According to WC, ScAlN2 in P4/mmm has a mixing energy relative to ScN and AlN in the Fm3̄m structure of 179.5 meV per atom.